| Compound | Space group | Case | Method | Remark | Surface energy σ [J/m^2] |
|---|---|---|---|---|---|
| U2SbAsSe2 | P21/m | (010) slab, d_slab = 6.0 Å | DFT (LDA) | doubtful: it includes the strain energy of another functional's geometry | 1.26 |